crystal & symmetry & system & theory & remark & result \\
\hline
Pd$_2$Cr$_2$W$_3$MoN$_2$ & Fmmm & - & PBEsol+DMFT & - & largest long-lived d-shell local moment in the paramagnetic state 0.803 Bohr magnetons; max. instantaneous d moment 2.174 Bohr magnetons; m*/m$_{band}$ 1.424 \\
SnPb$_3$Se$_4$(010) & C2/m & 8.6 Å film & r²SCAN & - & mean distance to the closest neighbouring atom 2.818 Å; slab thickness d between the centres of the outermost atoms 6.597 Å; minimum interatomic distance 2.741 Å \\
Ag$_2$Au$_2$Mg$_3$(0001) & R$\bar{3}$m & 20.1 Å film & LDA & doubtful: it includes the strain energy of another functional's geometry & surface energy γ 1.43 J/m^2 \\
Hg$_9$Cd$_3$S$_{10}$Se$_2$ & Pm & - & PBEsol & - & E$_f$ -0.28 eV per atom \\